Simulation summary

formula & case & functional & Ge-Br distance at the transition state (a bond that the reaction forms) [Å] & H-H distance at the transition state (a bond that the reaction forms) [Å] & Br-H distance at the transition state (a bond that the reaction breaks) [Å] & Ge-H distance at the transition state (a bond that the reaction breaks) [Å] & lower bound on the transition state's imaginary frequency [cm-1] \\
\hline
Ge(111), with one H on each top Ge atom & etch step (*Ge)3GeH + HBr(g) → (*Ge)3GeBr + H2(g) (HBr replacing H), 1.25 nm² cell & r²SCAN+rVV10 & 3.08 & 0.84 & 2.00 & 1.96 & 669 \\